{"compound": "TiTcP", "space_group": "No. 189", "method": "PBE", "magnetic moment [μB per atom]": 0.00}
{"compound": "RbSiHSe", "space_group": "No. 11", "method": "r²SCAN+rVV10", "formation energy [eV per atom]": -0.68}
{"compound": "AcGaGe", "space_group": "I-4m2", "method": "r2SCAN", "volume [Å³ per atom]": 25.7}
{"compound": "CdAu2I4", "space_group": "No. 88", "method": "r²SCAN+rVV10", "formation energy [eV per atom]": -0.28}
{"compound": "1T-Nb2CS2", "space_group": "P-3m1", "method": "r²SCAN+rVV10", "density [g/cm³]": 5.41, "cohesive energy [eV/atom]": 6.53, "states at Fermi level [per eV per atom]": 0.29}
{"compound": "CaRu2GeN", "space_group": "No. 63", "method": "r2SCAN", "volume [Å³ per atom]": 15.4}
{"compound": "NiCuSi", "space_group": "No. 194", "method": "r2SCAN", "calculated band gap [eV]": 0.00}
{"compound": "Si: silicon with 3 B and 1 Ga added, and 3 Si removed, structure 80f121", "method": "PBEsol", "energy from the start [eV]": -0.68}
{"compound": "GaSb with 10^19 cadmium dopant atoms per cubic centimetre, synthesized at 525 °C with the anion share set to 0.91", "method": "HSE (33% exact exchange) defect energies in mass action", "log10 of the holes per cm³": 19.00, "log10 of the compensating charge per cm³": 14.87, "log10 of the solubility per cm³": 19.79, "supersaturation [eV]": -0.288}
{"compound": "H-LaBO3", "space_group": "P21/m", "method": "r2SCAN", "density [g/cm³]": 5.11, "energy above competing phases [meV/atom]": 16, "cohesive energy [eV/atom]": 7.03, "measured": "density = 5.12 g/cm³ (high-temperature monoclinic, X-ray density)"}
{"compound": "AgZn2GaSe4", "space_group": "No. 121", "method": "HSE06", "calculated band gap [eV]": 1.89}
{"compound": "elpasolite Cs2NaYBr6", "space_group": "Fm-3m", "method": "r²SCAN+rVV10", "magnetic moment [μB per atom]": 0.00}